{"compound": "alpha-quartz SiO2", "space_group": "P3221", "system": "B on Si's site next to Ge on Si's site, charge +1, spin 1, about C1 symmetry, nucleus: B with 4 O at 1.41 to 1.46 Å, part of the defect, 1.46 Å from the atom with the most spin", "method": "HSE06", "remark": "HSE06, which gave the structure, may spread the hole too far", "¹¹B quadrupolar coupling constant C_Q [MHz]": -0.68, "EFG asymmetry parameter η": 0.34, "site spin magnetisation (Voronoi-cell integration) [electrons]": -0.035, "s-projected spin magnetization within the atom's PAW sphere [electrons]": -0.009, "spin-up minus spin-down p occupation in the atom's PAW sphere [electrons]": -0.028}
{"compound": "4H-silicon carbide", "space_group": "P63mc", "system": "B_C-B_C, 4H polytype, charge -1, spin 1/2, on the quasi-cubic site of C and the quasi-cubic site of C, about Cs symmetry, nucleus: B with 4 Si at 1.92 to 1.96 Å, part of the defect and with the most spin, mean of 2 alike", "method": "r²SCAN on HSE06 geometries", "¹¹B quadrupolar coupling constant C_Q [MHz]": 1.34, "site spin magnetisation (Voronoi-cell integration) [electrons]": 0.227}
{"compound": "h-boron nitride", "system": "H_i-V_B, at the measured lattice, charge 0, spin 1, about C2v symmetry, nucleus: B with 3 N at 1.40 to 1.45 Å, 1.4 Å from the atom with the most spin, mean of 2 alike, the higher in isotropic coupling's size of 2 such", "method": "HSE06", "¹¹B quadrupolar coupling constant C_Q [MHz]": 3.47, "EFG asymmetry parameter η": 0.20, "site spin magnetisation (Voronoi-cell integration) [electrons]": 0.006, "s-projected spin magnetization within the atom's PAW sphere [electrons]": -0.002, "spin-up minus spin-down p occupation in the atom's PAW sphere [electrons]": -0.001}